First-principles data

| crystal | space group | functional | remark | result | lab value |
|---|---|---|---|---|---|
| Ra₂PoBr₂ | P-3m1, trigonal | r2SCAN+rVV10 | - | computed smallest direct gap 2.82 eV; computed band gap including spin-orbit coupling 2.22 eV | - |
| double perovskite strontium copper tungstate | - | r²SCAN | - | computed smallest direct gap 1.23 eV; computed band gap including spin-orbit coupling 1.18 eV | - |
| Ga₂SrSe₂S₂ | Cccm, orthorhombic | HSE | - | computed smallest direct gap 3.31 eV; computed band gap including spin-orbit coupling 3.21 eV | - |
| CaFr₂H₄ | I4/mmm, tetragonal | HSE | - | computed smallest direct gap 3.72 eV; computed band gap including spin-orbit coupling 3.65 eV; computed lowest direct energy gap with spin–orbit effects 3.68 eV | - |
| Na₂CoC₂O₆ | P-1, triclinic | r2SCAN+U | - | computed smallest direct gap 3.55 eV | - |
| AlIn₂P₃ | I-4m2, tetragonal | HSE | - | computed smallest direct gap 2.10 eV; computed band gap including spin-orbit coupling 2.08 eV | - |
| GdSr₂O₄ | Pbam, orthorhombic | HSE | - | computed smallest direct gap 0.71 eV | - |
| RhLiCl₄ | P2/m, monoclinic | HSE | - | computed smallest direct gap 3.09 eV; computed band gap including spin-orbit coupling 2.71 eV | - |
| Mn₄CuO₈ | C2/m, monoclinic | HSE | - | computed smallest direct gap 2.61 eV | - |
| MnSrGe | P4/nmm, tetragonal | HSE | - | computed smallest direct gap 0.31 eV | - |
| C₁₈H₄₆Cl₂N₂O₂Si₂ | P-1, triclinic | HSE | - | computed smallest direct gap 6.68 eV; computed band gap including spin-orbit coupling 6.57 eV | - |
| C2H10MoN2O10S2 | C2/c | r2SCAN+U+rVV10 | - | computed smallest direct gap 3.29 eV | - |
| MgAc₂GeO₆ | P4/mmm, tetragonal | HSE | - | computed smallest direct gap 5.35 eV; computed band gap including spin-orbit coupling 5.13 eV; computed lowest direct energy gap with spin–orbit effects 5.24 eV | - |
| CrZn₂MgN₄ | Pmn2₁, orthorhombic | HSE | - | computed smallest direct gap 2.64 eV; computed band gap including spin-orbit coupling 2.23 eV | - |
| C₁₆H₁₃NO₄ | P-1, triclinic | HSE | - | computed smallest direct gap 2.85 eV; computed band gap including spin-orbit coupling 2.81 eV | - |
| NaBe2GaCl6 | C2/c | HSE | - | computed smallest direct gap 5.36 eV; computed band gap including spin-orbit coupling 5.31 eV | - |
| Sn₂Zn₂Sb₃P | C2, monoclinic | HSE | - | computed smallest direct gap 0.64 eV; computed band gap including spin-orbit coupling 0.48 eV; computed lowest direct energy gap with spin–orbit effects 0.49 eV | - |
| NaRbCsAs | P6₃mc, hexagonal | r2SCAN+rVV10 | - | computed smallest direct gap 0.60 eV | - |
| Na2OsCl6 | R-3 | HSE | - | computed smallest direct gap 1.66 eV | - |
| ThCe₃O₈ | Pm-3m, cubic | HSE | - | computed smallest direct gap 3.37 eV; computed band gap including spin-orbit coupling 3.11 eV; computed lowest direct energy gap with spin–orbit effects 3.26 eV | - |
| C10H8CuN10 | P21/c | HSE | - | computed smallest direct gap 3.65 eV | - |
| Na₂FeCO₇P | P2₁/m, monoclinic | r2SCAN+U | - | computed smallest direct gap 2.48 eV | - |
| gamma-manganese tetraphosphide | - | HSE | - | computed smallest direct gap 1.75 eV; computed band gap including spin-orbit coupling 1.72 eV | MnP4 (monoclinic 8-layer (8L), C2/c): band gap 0.28 eV (single crystal, thermal gap, twice the resistivity activation energy, resistivity vs temperature) |
| Dion–Jacobson Ta₂NdRbO₇ | P4/mmm, tetragonal | HSE | 4f levels left out | computed smallest direct gap 3.96 eV; computed band gap including spin-orbit coupling 3.64 eV; computed lowest direct energy gap with spin–orbit effects 3.87 eV | Ta2NdRbO7 (phase not stated): band gap 4.54 eV (powder) |